First-principles data

compound	symmetry	theory	mean plasma frequency [eV]
FeTcV2	Fm-3m, No. 225	r2SCAN, from the Fermi surface	5.19
Cu3Zn2Ga	P3m1	r2SCAN, from the Fermi surface	4.18
KLaNi4P4	P4/nmm	r2SCAN, from the Fermi surface	3.99
Mo10Re3Al	P4/mmm	r2SCAN, from the Fermi surface	4.22